| Crystal | Functional | Remark | Mass density (ρ) [g/cm^3] | Young's modulus of elasticity [GPa] | Mean number of nearest neighbours around a cation | Average distance between bonded atoms [Å] | Energy of formation ΔEf [eV/atom] |
|---|---|---|---|---|---|---|---|
| non-crystalline Zr0.62Al0.2Ge0.18O1.9 | r2SCAN+rVV10 | a learned potential made the glass | 4.956 | 135 | 5.79 | 2.037 | -3.22 |